Computed values

At the r²SCAN ΔSCF level, an O atom (neighbours Zn at 1.89 Å (which has 4 O), Zn at 1.94 Å (4 O), Zn at 1.95 Å (4 O)) in amorphous In-Ga-Zn oxide (In:Ga:Zn = 1:1:4) (defect-free, quenched sample 6) (remark: not checked against measurements; a learned potential made the glass) shows a core-level O 1s binding-energy shift (relative to its element's mean in the defect-free film) of -0.60 eV.
According to rev-vdW-DF2, the band of the antisymmetric N-H stretch of weakly hydrogen-bonded NH2 bonded to two Hf (one mode per cell) at the reacting site after the step N-H* + MoO2Cl2 → N-MoO2Cl* + HCl on aminated monoclinic HfO2(001) with 3.8 bridging NH2 and 3.8 bridging OH per square nanometre (1.1 nm² per periodic cell) (remark: such values missed their lab check in r2SCAN+rVV10; the product may have lower forms) has a harmonic wavenumber of 3416 cm-1.
According to r²SCAN+rVV10, the etch step HCl(g) → Cl (on 1 Al) + H (on 1 OH) (HCl splitting its H-Cl bond, starting over Al and O) on hydroxylated α-Al2O3(1-102) slab with a terminal OH density of 4.1 nm⁻² and a bridging OH density of 4.1 nm⁻² (A_cell = 1.22 nm²) has a zero-point correction to the reaction energy (from the separated reactants to the product) of 0.15 eV.
At the optB86b-vdW on r²SCAN geometries level, a Mo dopant on a Ru site in Al3 Ru2 [I4/mmm] (element-rich limits at μi = μi(pure element) or where a vacancy formation energy reaches zero, other compounds neglected) (remark: not checked against measurements) shows a solution energy (Ru-rich, Mo from bulk Mo) of 1.93 eV and a solution energy (Al-rich, Mo from bulk Mo) of 0.26 eV.
According to TASK on r²SCAN geometries, crystalline germanium (Fd-3m) with 6.8×10²⁰ cm⁻³ of oxygen impurities occupying 1.56% of the lattice sites (periodic array of neutral dopants, at the undoped r2SCAN lattice, site symmetry mm2, no spin-orbit coupling, conduction band edge taken at L) (remark: not checked against measurements; another form is close in energy, and other methods may prefer it; its carriers are neither clearly free nor bound; the valence band edge is ill-defined) has a shift on doping of the fourth-lowest level into which the valence band edge splits of 0.479 eV and a spectral weight of the fourth-lowest level into which the valence band edge splits of 18 %.
At the ωB97X-D3(BJ) level, the reactant-side complex (gas-phase ligand exchange, TaH2Br3 + BH3 → TaH3Br2 + BH2Br) (S = 0) shows a Ta-Br distance (bond that the reaction breaks) of 2.46 Å, a Ta-Br Mayer bond order (bond that the reaction breaks) of 1.18, a B-H distance (bond that the reaction breaks) of 1.26 Å, a B-H Mayer bond order (bond that the reaction breaks) of 0.63, a Ta-H distance (bond that the reaction forms) of 2.00 Å and a Ta-H Mayer bond order (bond that the reaction forms) of 0.32.
At the HSE06 level, a complex of one oxygen vacancy and 2 fluorine atoms near the interface of orthorhombic-phase HfO2(100) on amorphous SiO2 (located 0.7 Å inside the orthorhombic HfO2 layer from interface 1) (remark: one site in one model; a lower state of another sort isn't counted; includes a wider rearrangement of the stack; not checked against measurements) shows a binding energy (positive if bound) relative to 2 free F atoms (charge +2 before and after) of 5.99 eV, a binding energy (positive if bound) relative to 2 free F atoms (Fermi level at the VBM of orthorhombic HfO2) of 5.99 eV and a binding energy (positive if bound) relative to 2 free F atoms (Fermi level at mid-gap of orthorhombic HfO2) of 8.56 eV.
At the rev-vdW-DF2 level, CH3N(CH3)CH2CH adspecies on the Al termination of NiAl(100) shows a net Bader charge on the adsorbate of -1.55 e, a work function change on adsorption (one adsorbate per 1.0 nm²) of -0.89 eV and a highest harmonic wavenumber of the adsorbate of 3023 cm-1.
At the PBEsol level, the band of the bend of CH bonded to two C (mixed with the bend of CH bonded to two C and two Co; the highest in wavenumber of 3 such; one mode per cell) at the reacting site after the step aniline → NHPh* + H* (aniline dissociates at a bond to H) on adsorbate-free Co(0001) (0.8 nm² per periodic cell) (remark: not checked against measurements; the product may have lower forms) shows an infrared intensity (per cell, field normal to the surface) of 0.4 km/mol.
According to CCSD(T) with measured sublimation enthalpies, the reaction Pt(acac)2(g) + 6 NH3(g) → Pt(s) + 6 HCN(g) + 4 CO(g) + 13 H2(g) (acac: acetylacetonate) has a reaction enthalpy at 298 K of 12.55 eV.
According to r²SCAN ΔSCF on r²SCAN+rVV10 geometries, a Cl atom (in Cl3Nb; bonded to Nb) of reacted NbCl5 (split into Cl3Nb (on Co and Si) and 2 × Cl (on Si)) on pristine CoSi2(111) terminated by a complete Si–Co–Si triple layer (adsorbate coverage of 0.91 per nm²) (remark: its lab check passed, but had no case like this; other products may be lower) has a core-level Cl 2p3/2 binding energy (from the Fermi level, calibrated to one measured line) of 197.63 eV.
According to PBEsol, B grain-boundary diffusion in fcc Rh along the Σ5 (310)[001] symmetric tilt boundary (remark: the same calculation in r2SCAN missed its lab check) has a segregation energy from its most stable site in bulk Rh (negative if bound) of -1.28 eV.
According to r²SCAN on HSE06 geometries, a Co dopant on a Ti site in antiferrodistortive strontium titanate (charge -2, spin 3/2, about Ci symmetry, nucleus: Ti with 6 O at 1.82 to 2.05 Å, 3.85 Å from the atom with the most spin, mean of 2 alike) (remark: hardly checked against measurements for such a metal; some of the distortion may be the host's own; in a test radical the isotropic part was over 25% off the all-electron value) has an isotropic ⁴⁷Ti hyperfine coupling a of -1.54 MHz and an axial ⁴⁷Ti hyperfine coupling b (A∥ = a + 2b) of -0.24 MHz.
At the r²SCAN with a full core hole level, the O atom (of those within 4 Å) whose 1s level changes most at an O vacancy (charge +2) in amorphous phase of In-Ga-Zn-O with 10:1:1 cation stoichiometry (remark: such values missed their lab check; a learned potential made the glass; some sites aren't minima in HSE06; some sites include a lasting rearrangement of the glass) shows an onset of the O K-edge absorption (where the cross-section reaches 0.25 Mb, with 1 eV broadening, calibrated to ZnO's measured peak, mean over 33 sites) of 531.28 eV, an onset of the O K-edge absorption (where the cross-section reaches 0.25 Mb, with 1 eV broadening, calibrated to ZnO's measured peak, lowest of 33 sites) of 530.18 eV, an onset of the O K-edge absorption (where the cross-section reaches 0.25 Mb, with 1 eV broadening, calibrated to ZnO's measured peak, highest of 33 sites) of 532.14 eV, a scatter (1σ) of the onset of the O K-edge absorption (over 33 sites) of 0.42 eV, an onset of the O K-edge absorption (where the cross-section reaches 0.25 Mb, with 1 eV broadening, calibrated to ZnO's measured peak, mean over the 3 sites where it's bonded to 2 In, 1 Ga and 1 Zn) of 531.83 eV and an onset of the O K-edge absorption (where the cross-section reaches 0.25 Mb, with 1 eV broadening, calibrated to ZnO's measured peak, mean over the 6 sites where it's bonded to 3 In) of 530.90 eV.
At the HISS level, a vanadium dopant on a Zr site in monoclinic zirconia (total spin moment of 2 μB in the -1 charge state and 3 μB in the -2 charge state) (remark: the host also self-traps holes; such values missed their lab check) shows an emission width at 0 K (hole capture at charge -2) of 0.57 eV.
According to HSE06-D3(BJ)//r²SCAN+rVV10 with a CCSD(T) cluster correction, the etch step (*O)2Si(CH3)2 + HF(g) + H2O(g) → (*O)2SiF(CH3) + CH4(g) + H2O(g) (HF replacing CH3, with H2O as the proton's relay) on amorphous SiO2 with 4.1 Si-CH3 per nm² (at the Si that starts bonded to O at 1.64, O at 1.65, C at 1.84 and C at 1.85 Å, whose 1.85 Å bond breaks, 1.45 nm² cell) (remark: r2SCAN+rVV10 missed its lab check on barriers; may include the release of crowding strain; one patch of a glass that a learned potential made; one site of one small amorphous model) has an activation barrier (from the adsorbed state) of 2.48 eV.